Calculated properties

crystal & symmetry & system & functional & remark & result \\
\hline
splitting of an adsorbed NHNH molecule into 2 NH adspecies on Ir(211) & - & - & r2SCAN+rVV10//rev-vdW-DF2 & not checked against measurements & ΔE_rxn (species adsorbed separately) -1.17 eV \\
Ge & Fd-3m & interstitial O at the 90° Shockley partial, Burgers vector 1/6⟨112⟩, line along ⟨110⟩, glide plane (111), core structure: glide set, with the double-period reconstruction, one defect per 16.1 Å of line & r²SCAN & this method missed its lab check in Si & binding energy to the dislocation in charge state 0 (positive = attractive) 0.95 eV \\
BH₃(a) → BH₂(a) + H(a) on the Mo(110) surface with a preadsorbed chlorine density of 8.9 atoms/nm² & - & in-plane cell area 1.12 nm² & RPBE//rev-vdW-DF2 & the layer rearranges into a higher form than its reference, and a lower one may exist & E_a from the adsorbed reactant 0.28 eV; E_TS − E(separately adsorbed products) 0.42 eV \\
e + AlHFCl → F + AlHCl+ + 2e (dissociative ionization, gas phase) & - & - & r2SCAN-D4//ωB97X-D3(BJ) & not checked against measurements & 0 K thermochemical limit for the reaction 14.17 eV \\
cubic perovskite SrTiO₃ & - & Fe_Sr & r²SCAN & - & QTAIM charge of the Fe atom with the defect in the +2 charge state 1.86 e; QTAIM charge of the Fe atom with the defect in the +1 charge state 1.80 e; QTAIM charge of the Fe atom with the defect in the 0 charge state 1.45 e; QTAIM charge of the Fe atom with the defect in the -1 charge state 1.22 e \\
wurtzite Al₀.₈₃Sc₀.₁₇N with 4.17% La on the cation sublattice & - & zero stress, one Al₃₈Sc₈La₂N₄₈ special quasirandom structure (SQS) & LDA & the same calculation in r2SCAN+rVV10 missed its lab check & electromechanical coupling factor kt² 12.3 % \\
GaF₃(011̄2) at its fivefold site & - & reaction Ga* + 3 F* + 2 SiCl4(g) → Ga vacancy + GaFCl2(g) + 2 SiFCl3(g) at a top Ga atom (originally bonded to 5 F), surface area of 2.01 nm² per cell & ωB97M-V//r2SCAN+rVV10 & r2SCAN+rVV10 missed its lab check on which materials etch & overall reaction energy per removed atom 2.68 eV \\
B2 NiAl & Pm3̄m, #221 & Au_Al & PBEsol & not checked against measurements & defect relaxation volume 4.4 Å³; strain derivative of the formation energy under tensile biaxial strain in the (001) plane -33 meV/%; strain derivative of the defect formation energy under uniaxial tension along [100] -10 meV/% \\
isolated slab with 5 metal-atom layers built from bulk non-polar Pbcn HfO₂ in the (011) orientation & - & indexed with a = 4.9 Å, b = 5.7 Å, c = 5.2 Å, no adsorbates & r2SCAN on r2SCAN+rVV10 geometries & not checked against measurements & total energy of the corresponding bulk phase relative to the bulk m-phase (P21/c) 92.7 meV per cation \\
gaseous SnMeCl & - & name: chloro(methyl)tin & r2SCAN-D4//ωB97X-D3(BJ) & not checked against measurements & IP_vert 8.63 eV; ionization energy (adiabatic) 8.38 eV; EA_vert 1.11 eV; EA (adiabatic) 1.28 eV; first VDE of the corresponding monoanion 1.35 eV \\
θ-Al₂O₃ & C2/m, #12 & V_Al, defect charge -2, S = 1/2, Al position (4 × O, d_avg = 1.77 Å), ~Cs point symmetry & PBEsol on HSE06 geometries & - & total net spin on aluminum atoms -0.01 electrons; total net spin on oxygen atoms 1.01 electrons \\
Sb_4 on low-temperature (α) cristobalite SiO₂(101), 4.9 F·nm⁻² & - & minimum-energy configuration found, non-reacted with the surface & r2SCAN+rVV10 & this method missed its lab check & E_b = [n E_adatom/slab − E_cluster/slab − (n − 1) E_slab]/n 2.19 eV; energy to remove one atom from the cluster as an isolated adatom 3.71 eV; cohesive energy per atom of the adsorbed cluster, including its bonding to the surface, vs. free atoms (positive = bound) 2.36 eV; binding energy relative to separate adsorbed clusters of 2 and 2 atoms (positive if bound) 3.26 eV \\
the gas-phase reaction Hf(N(CH3)2)3Cp + HOSiH2OSiH2OH → Hf(OSiH2OSiH2OH)(N(CH3)2)3 + CpH & - & path: proton relay through the neighboring OH; second reactant: a molecular model of a pair of neighbouring silanols; surface modeled: silica & ωB97M-V//ωB97X-D3(BJ) & - & κ_Eck at 100 °C for the highest-lying TS 2.6; κ_Eck at 200 °C for the highest-lying TS 1.8; κ_Eck at 300 °C for the highest-lying TS 1.5; κ_Eck at 400 °C for the highest-lying TS 1.3 \\
B2 IrAl & Pm3̄m, #221 & - & RPBE//rev-vdW-DF2 & - & enthalpy of formation at 298 K (harmonic approximation) -0.916 eV atom⁻¹ \\
hexagonal La2O3 & P-3m1 & Er on La's site, with the pure elements as reservoirs & r2SCAN with HSE06 band edges & the guest's 4f shell is frozen; not checked against measurements & energy of defect formation with the Fermi level at the gap centre 0.03 eV; favored charge state for the Fermi level at the gap center 0.00 e \\
gas-phase reaction HfCl3(OEt) → HfCl3(OH) + C2H4 & - & - & transition-state theory on CCSD(T)//PBE0-D3(BJ) & not checked against measurements & log10(k∞/s⁻¹) at 200 °C -15.6; log10(k∞/s⁻¹) at 300 °C -10.4; log10(k∞/s⁻¹) at 400 °C -6.8 \\